First-principles data

compound  space group  theory  remark  result  lab value
rhombohedral Y₈As₃Te₄S  R3̄m, #166  PET-OMat-S (machine-learned potential)  -  c44 53.14 GPa; Poisson's ratio (Voigt–Reuss–Hill average) 0.265  -
Sr2Ca2Mg  I4/mmm  PET-OMAD-S (machine-learned potential)  -  c44 15.65 GPa; Poisson's ratio (Voigt–Reuss–Hill average) 0.274; speed of sound (longitudinal, polycrystalline) 3.496 km s⁻¹; speed of sound (shear waves, polycrystal) 1.950 km s⁻¹; elastic Debye temperature θD 187.9 K  -
tetragonal NbSrNO₂  I4cm, #108  MACE-MPA-0+D3(BJ) (machine-learned potential)  -  c44 82.17 GPa; Poisson's ratio (Voigt–Reuss–Hill average) 0.268; speed of sound (longitudinal, polycrystalline) 6.833 km s⁻¹; speed of sound (shear waves, polycrystal) 3.846 km s⁻¹; elastic Debye temperature θD 536.3 K  -
trigonal ordered Ga₀.₅Al₀.₅Te₀.₃₇₅Se₀.₁₂₅S₀.₅  P3m1, #156  PET-OMat-S+D3(BJ) (machine-learned potential)  -  c44 7.68 GPa; frequency of the highest optical mode at Γ in the computed cell 407.3 cm⁻¹; ΔE_mix vs. P3m1 GaAlTeS and P3m1 GaAlSeS 1.297 meV atom⁻¹; Poisson's ratio (Voigt–Reuss–Hill average) 0.255  -
tetragonal Ga₂Rh₂Sr  I4/mmm, #139  PET-OMat-S (machine-learned potential)  -  c44 36.40 GPa; Poisson's ratio (Voigt–Reuss–Hill average) 0.256; speed of sound (longitudinal, polycrystalline) 4.074 km s⁻¹; speed of sound (shear waves, polycrystal) 2.333 km s⁻¹; elastic Debye temperature θD 285.0 K  -
Y3Ru2In  P4/mmm  PET-OMat-S (machine-learned potential)  -  c44 35.51 GPa; Poisson's ratio (Voigt–Reuss–Hill average) 0.299; speed of sound (longitudinal, polycrystalline) 4.288 km s⁻¹; speed of sound (shear waves, polycrystal) 2.296 km s⁻¹; elastic Debye temperature θD 271.7 K  -
chalcopyrite ZnSiAs2  I-42d  r2SCAN  -  c44 64.07 GPa; Poisson's ratio (Voigt–Reuss–Hill average) 0.239; speed of sound (longitudinal, polycrystalline) 5.519 km s⁻¹; speed of sound (shear waves, polycrystal) 3.231 km s⁻¹; elastic Debye temperature θD 383.9 K  Debye temperature 336 K (chalcopyrite)
rhombohedral Sr₂SeBr₂  R3̄m, #166  PET-OMat-S+D3(BJ) (machine-learned potential)  -  c44 9.22 GPa; Poisson's ratio (Voigt–Reuss–Hill average) 0.265  -
Sc4Rh2Ga  R-3m  PET-MAD-S 1.6 (machine-learned potential)  -  c44 50.34 GPa; Poisson's ratio (Voigt–Reuss–Hill average) 0.322; speed of sound (longitudinal, polycrystalline) 5.195 km s⁻¹; speed of sound (shear waves, polycrystal) 2.664 km s⁻¹; elastic Debye temperature θD 332.4 K  -
tetragonal ordered Zr₀.₅Ti₁.₅Mn  P4/mmm, #123  PET-OMat-S (machine-learned potential)  -  c44 27.07 GPa; Poisson's ratio (Voigt–Reuss–Hill average) 0.357; speed of sound (longitudinal, polycrystalline) 5.319 km s⁻¹; speed of sound (shear waves, polycrystal) 2.508 km s⁻¹; elastic Debye temperature θD 336.8 K  -
Ta7Ni6  R-3m  MACE-MPA-0 (machine-learned potential)  -  c44 67.83 GPa; Poisson's ratio (Voigt–Reuss–Hill average) 0.335; speed of sound (longitudinal, polycrystalline) 4.784 km s⁻¹; speed of sound (shear waves, polycrystal) 2.385 km s⁻¹; elastic Debye temperature θD 325.8 K  -
tetragonal ordered Mg₀.₂₅Cd₀.₅Hg₀.₂₅Te  I4̄, #82  r2SCAN  -  c44 19.73 GPa; Poisson's ratio (Voigt–Reuss–Hill average) 0.343; speed of sound (longitudinal, polycrystalline) 3.192 km s⁻¹; speed of sound (shear waves, polycrystal) 1.560 km s⁻¹; elastic Debye temperature θD 159.8 K  -
NbWO4  I41md  PET-OMat-S (machine-learned potential)  doubtful: it relaxed to a cell whose proportions differ from the given one's by over 8%  c44 65.13 GPa; Poisson's ratio (Voigt–Reuss–Hill average) 0.335; speed of sound (longitudinal, polycrystalline) 6.132 km s⁻¹; speed of sound (shear waves, polycrystal) 3.052 km s⁻¹; elastic Debye temperature θD 437.4 K  -
hexagonal CuYMg  P6̄2m, #189  PET-MAD-S 1.6 (machine-learned potential)  -  c44 39.74 GPa; Poisson's ratio (Voigt–Reuss–Hill average) 0.312; speed of sound (longitudinal, polycrystalline) 4.380 km s⁻¹; speed of sound (shear waves, polycrystal) 2.290 km s⁻¹; elastic Debye temperature θD 275.0 K  -
tetragonal Cu₅Ni₂Pt  I4/mmm, #139  MACE-MPA-0 (machine-learned potential)  -  c44 95.92 GPa; Poisson's ratio (Voigt–Reuss–Hill average) 0.322; speed of sound (longitudinal, polycrystalline) 4.822 km s⁻¹; speed of sound (shear waves, polycrystal) 2.473 km s⁻¹; elastic Debye temperature θD 358.0 K  -
hexagonal SnPdAg₂  P6̄m2, #187  PET-OMAD-S (machine-learned potential)  -  c44 12.23 GPa; Poisson's ratio (Voigt–Reuss–Hill average) 0.417  -
trigonal AlCu₂Ag₂  P3m1, #156  EAM (force field)  -  c44 26.39 GPa; Poisson's ratio (Voigt–Reuss–Hill average) 0.370  -
CsHBr2  I4/mcm  HSE06  -  c44 3.92 GPa; Poisson's ratio (Voigt–Reuss–Hill average) 0.293; speed of sound (longitudinal, polycrystalline) 2.112 km s⁻¹; speed of sound (shear waves, polycrystal) 1.142 km s⁻¹; elastic Debye temperature θD 114.9 K  -
rhombohedral Sn₂Cd₂MgSe₅  R3m, #160  MACE-MPA-0 (machine-learned potential)  -  c44 24.84 GPa; Poisson's ratio (Voigt–Reuss–Hill average) 0.321; speed of sound (longitudinal, polycrystalline) 3.711 km s⁻¹; speed of sound (shear waves, polycrystal) 1.904 km s⁻¹; elastic Debye temperature θD 217.9 K  -
tetragonal Fe₅V₄Nb  P4/mmm, #123  PET-OMat-S (machine-learned potential)  -  c44 79.53 GPa; Poisson's ratio (Voigt–Reuss–Hill average) 0.338; speed of sound (longitudinal, polycrystalline) 6.286 km s⁻¹; speed of sound (shear waves, polycrystal) 3.108 km s⁻¹; elastic Debye temperature θD 449.4 K  -
hexagonal V₆HfGe₆  P6/mmm, #191  PBEsol  -  c44 119.7 GPa; Poisson's ratio (Voigt–Reuss–Hill average) 0.219; speed of sound (longitudinal, polycrystalline) 6.384 km s⁻¹; speed of sound (shear waves, polycrystal) 3.829 km s⁻¹; elastic Debye temperature θD 516.7 K  -
NaSe  P63/mmc  LDA  -  c44 13.15 GPa; Poisson's ratio (Voigt–Reuss–Hill average) 0.328; speed of sound (longitudinal, polycrystalline) 3.567 km s⁻¹; speed of sound (shear waves, polycrystal) 1.804 km s⁻¹; elastic Debye temperature θD 209.9 K  -
trigonal Rh₂Sc₃  P3̄m1, #164  PET-OMat-S (machine-learned potential)  -  c44 38.62 GPa; Poisson's ratio (Voigt–Reuss–Hill average) 0.378; speed of sound (longitudinal, polycrystalline) 4.923 km s⁻¹; speed of sound (shear waves, polycrystal) 2.178 km s⁻¹; elastic Debye temperature θD 270.4 K  -
rhombohedral Mo₂Ti₃  R3̄m, #166  EAM (force field)  -  c44 55.34 GPa; Poisson's ratio (Voigt–Reuss–Hill average) 0.298; speed of sound (longitudinal, polycrystalline) 5.953 km s⁻¹; speed of sound (shear waves, polycrystal) 3.192 km s⁻¹; elastic Debye temperature θD 414.3 K  Ti0.6Mo0.4 (alloy, bcc (β), Im-3m): Debye temperature 365 K (calorimetric, low-temperature specific heat)